- the gas-phase dissociation TeEtF⁻ → TeF + C2H5⁻: ωB97M-V//ωB97X-D3(BJ) (remark: not checked against measurements) ΔE$_{diss}$(0 K) 3.42 eV
- gas-phase dissociation Zn(NHtBu)⁻ → Zn + NHtBu⁻: ωB97M-V//ωB97X-D3(BJ) (remark: not checked against measurements) ΔE$_{diss}$(0 K) 1.30 eV
- gas-phase fragmentation of the SiBrI⁻ anion to Br⁻ and neutral SiI: ωB97M-V//ωB97X-D3(BJ) (remark: not checked against measurements) ΔE$_{diss}$(0 K) 1.93 eV
- gas-phase dissociation MoF5(SMe)⁻ → MoF5⁻ + SMe: ωB97M-V//ωB97X-D3(BJ) (remark: not checked against measurements; far from the other functionals) ΔE$_{diss}$(0 K) 1.81 eV
- the gas-phase dissociation InCl(OH2)⁻ (in loosely held pieces) → In(OH2) + Cl⁻: ωB97M-V//ωB97X-D3(BJ) (remark: not checked against measurements) ΔE$_{diss}$(0 K) 1.54 eV
- anion fragmentation (TaO(OH)⁻ → TaO + OH⁻, gas phase): ωB97M-V//ωB97X-D3(BJ) (remark: not checked against measurements) ΔE$_{diss}$(0 K) 4.48 eV
- gas-phase dissociation AlMe2(acac)⁻ → AlMe2 + acac⁻, acac: acetylacetonato: ωB97M-V//ωB97X-D3(BJ) (remark: not checked against measurements) ΔE$_{diss}$(0 K) 3.92 eV
- gas-phase dissociation RhCp(CO)(NCMe)⁺ → RhCp(CO)⁺ + MeCN, NCMe: acetonitrile: ωB97M-V//ωB97X-D3(BJ) (remark: not checked against measurements) ΔE$_{diss}$(0 K) 1.99 eV
- the gas-phase dissociation InMe2(NC4H8)⁻ → InMe2 + NC4H8⁻, ligand: pyrrolidino: ωB97M-V//ωB97X-D3(BJ) (remark: not checked against measurements) ΔE$_{diss}$(0 K) 2.48 eV
- gas-phase dissociation InMe2(NMe2)⁺ → InMe2⁺ + NMe2: ωB97M-V//ωB97X-D3(BJ) (remark: not checked against measurements) ΔE$_{diss}$(0 K) 1.56 eV
- gas-phase fragmentation of the AsOF$_{2}$⁻ anion to F⁻ and neutral AsOF: ωB97M-V//ωB97X-D3(BJ) (remark: not checked against measurements) ΔE$_{diss}$(0 K) 3.18 eV
- gas-phase reaction RhF(CO)$_{2}$⁻ → Rh(CO)$_{2}$⁻ + F: ωB97M-V//ωB97X-D3(BJ) (remark: not checked against measurements) ΔE$_{diss}$(0 K) 4.44 eV
- gas-phase fragmentation of the NBr$_{3}$⁻ anion to Br⁻ and neutral NBr$_{2}$: ωB97M-V//ωB97X-D3(BJ) (remark: not checked against measurements) ΔE$_{diss}$(0 K) 0.31 eV
- the gas-phase dissociation Al(iBu)3⁺ → Al(iBu)2⁺ + iBu: ωB97M-V//ωB97X-D3(BJ) (remark: not checked against measurements) ΔE$_{diss}$(0 K) 1.02 eV
- gas-phase fragmentation [ZrCl$_{4}$(AsH$_{3}$)]⁺ → [ZrCl$_{4}$]⁺ + AsH$_{3}$: ωB97M-V//ωB97X-D3(BJ) (remark: not checked against measurements) ΔE$_{diss}$(0 K) 2.03 eV
- the gas-phase dissociation InMe2(SH)⁺ → InMe(SH) + CH3⁺: ωB97M-V//ωB97X-D3(BJ) (remark: not checked against measurements) ΔE$_{diss}$(0 K) 3.84 eV
- dissociation of gas-phase RuI(CO)$_{4}$⁺ into Ru(CO)$_{4}$⁺ and I: ωB97M-V//ωB97X-D3(BJ) (remark: not checked against measurements; far from the other functionals) ΔE$_{diss}$(0 K) 1.63 eV
- gas-phase dissociation Zn(Me-amd)⁺ → Zn⁺ + Me-amd, Me-amd: N,N'-dimethylacetamidinato: ωB97M-V//ωB97X-D3(BJ) (remark: not checked against measurements) ΔE$_{diss}$(0 K) 4.02 eV
- the gas-phase dissociation AsH2(NHtBu)⁺ → AsH(NHtBu)⁺ + H: ωB97M-V//ωB97X-D3(BJ) (remark: not checked against measurements; the ion is at best metastable) ΔE$_{diss}$(0 K) 1.64 eV
- anion fragmentation (GeCl(NH$_{2}$)⁻ → GeCl + NH$_{2}$⁻, gas phase): ωB97M-V//ωB97X-D3(BJ) (remark: not checked against measurements) ΔE$_{diss}$(0 K) 3.58 eV
- gas-phase dissociation B(CH2SiMe3)Cl2⁺ → BCl2 + CH2SiMe3⁺ (rearranged): ωB97M-V//ωB97X-D3(BJ) (remark: not checked against measurements) ΔE$_{diss}$(0 K) 1.59 eV
- gas-phase dissociation SiF2(NHMe)⁺ → SiF2 + NHMe⁺ (rearranged): ωB97M-V//ωB97X-D3(BJ) (remark: not checked against measurements) ΔE$_{diss}$(0 K) 0.86 eV
- the gas-phase dissociation BCl2(OSiH3)⁺ → BCl(OSiH3)⁺ + Cl: ωB97M-V//ωB97X-D3(BJ) (remark: not checked against measurements) ΔE$_{diss}$(0 K) 0.79 eV
- gas-phase dissociation Hf(MeCp)2Me(OMe)⁻ → Hf(MeCp)2(OMe) + CH3⁻: ωB97M-V//ωB97X-D3(BJ) (remark: not checked against measurements; more diffuse functions might bind the anion more; the ion is at best metastable) ΔE$_{diss}$(0 K) 2.44 eV